Compound; Space group; Case; Method; Bader charge of the Er atom (defect charge 0) [e]
As2Se3; C2/m; Er on As's site, on the 4i site with 6 Se neighbours at a mean 2.68 Å; r²SCAN+rVV10; 1.83